Simulation summary

formula & symmetry & method & remark & result \\
\hline
K3TmSb2O6 & P-3m1 & r²SCAN & 4f levels left out & distance to the convex hull 0.0 meV/atom; density ρ 4.72 g/cm^3; formation energy E$_f$ calculated with spin–orbit coupling (SOC) -2.198 eV atom⁻¹ \\
Sr$_8$IrGa$_2$ & C2/m & r²SCAN & - & Sr–Ir nearest-neighbor distance 3.10 Å; Sr–Ga nearest-neighbor distance 3.26 Å \\
Y$_2$RuAl$_3$ & R$\bar{3}$m & r²SCAN & - & λ$_{dip}$ (reflectance) 530 nm; reflectivity at the dip 47 % \\
RbTlSrCl6 & P-31c, No. 163 & r2SCAN+rVV10 & - & mean net atomic charge of Rb from Bader analysis 0.88 e; mean net atomic charge of Tl from Bader analysis 1.41 e; mean net atomic charge of Sr from Bader analysis 1.64 e; mean net atomic charge of Cl from Bader analysis -0.66 e \\
CsScGeS4 & P21/m, No. 11 & r2SCAN+rVV10 & - & volume 25.8 Å³/atom \\
Sc4SnSbN & Cmcm & r²SCAN & - & mean net atomic charge of Sc from Bader analysis 1.50 e; mean net atomic charge of Sn from Bader analysis -2.07 e; mean net atomic charge of Sb from Bader analysis -1.94 e; mean net atomic charge of N from Bader analysis -2.00 e \\
TaNiSe$_3$ & P2$_1$/m & r2SCAN+rVV10 & - & volume-normalised absorption cross-section of a small spherical particle in water over 400–700 nm 16 μm²/μm³; volume-normalised absorption cross-section of a small spherical particle in water over 700–1350 nm 7.3 μm²/μm³ \\
Ir3Ge4 & Pnma & r²SCAN & - & volume 15.9 Å³/atom \\
NiPd14Te & Amm2 & r²SCAN & - & μ_Ni 1.00 μ_B \\
SrPdPtSi2 & I-4m2 & r²SCAN & - & mean net atomic charge of Sr from Bader analysis 1.40 e; mean net atomic charge of Pd from Bader analysis -0.69 e; mean net atomic charge of Pt from Bader analysis -1.33 e; mean net atomic charge of Si from Bader analysis 0.31 e \\
wurtzite AgI & - & r2SCAN+rVV10 & - & VB1–VB2 splitting 0.00 eV \\
Li$_2$AgAsS$_4$ & I$\bar{4}$2m & r²SCAN & - & VB1–VB2 splitting 0.74 eV \\